First-principles data

amorphous gallium-zinc oxide (2:1 Ga:Zn), Ga atom (neighbours O at 1.83, 1.84, 1.88 and 1.92 Å; nearest metal Ga at 3.09 Å; 2.63 Å from the defect) at an O vacancy (charge +2; the missing O was bonded to 2 Ga and 1 Zn; nearest metals Ga at 2.3 Å, Ga at 2.5 Å, Ga at 2.6 Å, Zn at 3.1 Å and Ga at 3.4 Å) by r2SCAN ΔSCF (remark: not checked against measurements; a learned potential made the glass; without the cell's charged background, about 0.2 eV higher per unit of positive charge) -> core-level Ga 2p binding-energy shift (relative to its element's mean in the defect-free film) 0.48 eV
amorphous Ga2O3 (a-Ga2O3), Ga atom (with a share of the trapped electrons; neighbours O at 1.91, 1.91 and 1.92 Å; nearest metal Ga at 2.53 Å; 1.49 Å from the defect) at an O vacancy with one H 3.0 Å away (charge -1; as H on metal; the missing O was bonded to 3 Ga; the metals nearest to the vacant site are Ga at 1.5 Å, Ga at 1.8 Å, Ga at 2.3 Å, Ga at 3.2 Å and Ga at 3.5 Å) by r2SCAN ΔSCF (remark: not checked against measurements; a learned potential made the glass; metals trap two of the electrons; without the cell's charged background, about 0.2 eV higher per unit of positive charge) -> core-level Ga 2p binding-energy shift (relative to its element's mean in the defect-free film) -0.31 eV
amorphous In-Ga-Zn oxide (In:Ga:Zn = 3:2:1), Ga atom (neighbours O at 1.88, 1.91, 1.91 and 2.00 Å; H at 1.69 Å; nearest metal Zn at 2.91 Å; 1.69 Å from the defect) at interstitial H (charge -1; as H on metal; nearest metals Ga at 1.7 Å, In at 2.1 Å, In at 2.1 Å, In at 2.9 Å and Ga at 3.2 Å) by HSE06 ΔSCF on r2SCAN geometries (remark: not checked against measurements; a learned potential made the glass; usually not the lowest form at this charge; without the cell's charged background, about 0.2 eV higher per unit of positive charge) -> core-level Ga 2p binding-energy shift (relative to its element's mean in the defect-free film) -0.16 eV